NiAs-type AlAs in P6_3/mmc, Na atom occupying an Al lattice site, 1 of 18 replaced by LDA (remark: doubtful: it includes the strain energy of another functional's geometry) -> energy of substitution 0.9 eV